At the PBE0@PBE level, WLa2O6 (No. 19) (+2% uniaxial strain along [010], other dimensions held) shows a calculated electronic band gap of 5.90 eV.

According to PBE, Al2CdS4 (No. 227) (on the lattice of CdAl2Se4) has a minimum optical phonon frequency ω_min at the Γ point (imaginary modes negative) of 78.57 cm^-1, a direction-averaged optical dielectric constant of 6.926, a zero-frequency electronic refractive index (directional average) of 2.632 and an optical birefringence (extraordinary minus ordinary) of 0.000.

At the r2SCAN level, Heusler MnRu2Si (Fm-3m) (+3% biaxial strain in the (001) plane) shows a D(E) averaged from about 0.2 eV below to about 0.2 eV above E_F of 0.548 states/eV per atom, a Fermi velocity averaged over the Fermi surface of 3.771 10⁵ m/s, a degree of spin polarisation around E_F of 86.21 % and a max. atomic spin moment m_s of 3.452 μB.

According to PW91, CuPt-ordered AlInP2 (No. 160) (remark: doubtful: it includes the strain energy of another functional's geometry) has a formation energy per atom of -0.43 eV atom⁻¹.

At the rVV10 level, CrTi2HfN4 (Pmmm) (+2% biaxial strain in the (001) plane) shows a D(E) averaged from about 0.2 eV below to about 0.2 eV above E_F of 0.421 states/eV per atom, a degree of spin polarisation around E_F of -7.06 % and a max. atomic spin moment m_s of 2.081 μB.

At the PBEsol level, Co2Fe3 (No. 69) (+0.75% biaxial strain in the (001) plane) shows a longest center-to-vertex distance in the Co coordination polyhedron of 2.432 Å and an out-of-plane strain ε_⊥ for the (001) orientation of -0.539 %.

At the r2SCAN level, Ba2VTaO6 (P4/mmm) shows a D(E) averaged from about 0.2 eV below to about 0.2 eV above E_F of 0.239 states/eV per atom, a degree of spin polarisation around E_F of 87.91 % and a max. atomic spin moment m_s of 1.429 μB.

At the PBEsol level, ZrFe2SrO6 (No. 123) (at 12 GPa) shows a lattice parameter along the a axis of 3.634 Å, a c-axis lattice parameter of 7.313 Å, a mass density of 6.647 g/cm3, a ⟨d_NN⟩ of 1.960 Å, a shortest Zr–neighbor distance in the first coordination shell of 2.383 Å and a longest center-to-vertex distance in the Zr coordination polyhedron of 2.569 Å.